hexagonal CuPSn (space group P-62m, hexagonal) by r²SCAN → density 6.580 g/cm3, average nearest-neighbor distance 2.602 Å, lattice parameter a 6.522 Å, lattice parameter c 4.382 Å, average distance from the Sn site to its 15 nearest neighbors 3.147 Å
tetragonal FeSe2Zn (space group P-4m2, tetragonal) by r2SCAN+rVV10 (remark: not the ground state) → heat of formation -0.4 eV per atom
tetragonal CaF4Tl2 (space group I4/mmm, tetragonal) by PBEsol → atomic volume 19 Å^3/atom
Li2InAlSe4 (space group I-42m) by PET-MAD-S 1.6 (machine-learned potential) → atomic volume 24 Å^3/atom
3R delafossite CuO2Y, -1% axial strain in the [11-20] direction by PBEsol → total energy per atom referenced to zero strain 0.708 meV per atom, stress along the uniaxial loading direction (positive for tension) -1.511 GPa
rhombohedral BeSSe4Zn4 (space group R3m, rhombohedral) by r²SCAN → lattice parameter a 3.898 Å, lattice parameter c 47.86 Å, density 4.893 g/cm3, average nearest-neighbor distance 2.349 Å
V3GeS8 (space group Immm) by r2SCAN+D3(BJ) → calculated band gap E_g 0.0 eV
monoclinic At3Ca5P3Sr (space group Cm, monoclinic), under 3 GPa by PBEsol → atomic volume 28 Å^3/atom
Li2TeIBr5 (space group Cm), +2% uniaxial strain along [100], other dimensions held by rVV10 (remark: without LO-TO splitting) → ω_max(Γ) 258 cm⁻¹
Sc4PtAg3 (space group P4/mmm) by MS0 → calculated band gap E_g 0.0 eV
tetragonal HfS8Si2Ti (space group I-4m2, tetragonal) by PBEsol → hole effective mass (harmonic mean over directions) 0.964 m₀, arithmetic mean of the Voigt and Reuss shear moduli 45.78 GPa, E_Hill 117.8 GPa, maximum zone-centre vibrational frequency of the computational cell 597.7 cm⁻¹, Poisson's ratio (Hill) 0.287, v_L (polycrystal) 6.359 km/s
tetragonal AlGa2PSb2 (space group I-4m2, tetragonal), with the lattice vectors of Ga2AlAsSb2 by HSE06 → electronic density of states near the Fermi level (within about 0.2 eV) 0.355 states/eV per atom
tetragonal Ba2ClGaO3 (space group P4/nmm, tetragonal) by r2SCAN+D3(BJ) → heat of formation -2.7 eV per atom
hexagonal Al3CuGe2La3 (space group P-62m, hexagonal) by r²SCAN → electronic density of states near the Fermi level (within about 0.2 eV) 0.501 states/eV per atom
hexagonal C2VZr (space group P63/mmc, hexagonal) by MACE-MPA-0 (machine-learned potential) (remark: doubtful: it relaxed to a cell whose proportions differ from the given one's by over 8%) → arithmetic mean of the Voigt and Reuss shear moduli 151.8 GPa, E_Hill 386.3 GPa, single-crystal elastic constant C11 485.3 GPa, single-crystal elastic constant C12 185.2 GPa, single-crystal elastic constant C13 198.2 GPa, single-crystal elastic constant C33 414.1 GPa
rhombohedral Hg3MgTe5Zn (space group R3m, rhombohedral) by vdW-DF3-opt1 → calculated band gap E_g 0.0 eV